Experiment gives ZnS (phase not stated) a bulk modulus of 80.41 GPa (273 K). At the DFT-LDA level, ZnS in P6222 shows an incompressibility of 97 GPa.

According to revTPSS, trigonal AuGa in P3m1 has a mean density of states in a window of roughly ±0.4 eV centred on EF of 0.318 states/eV per atom.

According to SevenNet-l3i5 (machine-learned potential), trigonal ordered CuGaS₀.₇₅Se₁.₂₅ in P3m1 (remark: doubtful: it includes the strain energy of another functional's geometry) has an E_form of -0.26 eV atom⁻¹.

According to DFT (PBEsol), orthorhombic BaSnHf₂O₆ in Pmm2 (+1.6% (001) biaxial strain) (remark: doubtful) has a harmonic average of the effective mass of holes over crystal directions of 1.260 mₑ.

At the DFT (PBE) level, rhombohedral indium gallium zinc oxide in R3m (+0.8% (0001) biaxial strain) shows a cell volume per atom of 12.2 Å³/atom.

According to DFT (PBEsol), tetragonal LuYAl₂O₆ in I4̄2m has an E_form of -3.34 eV atom⁻¹.

At the HSEsol level, tetragonal ordered YGa₀.₅In₀.₅N₂ in I4̄m2 (at the lattice parameters of Y₂ScInN₄) shows a theoretical band-gap energy of 1.79 eV.

According to DFT (PBEsol), TaSi in Cmmm has a cell volume per atom of 15.4 Å³/atom.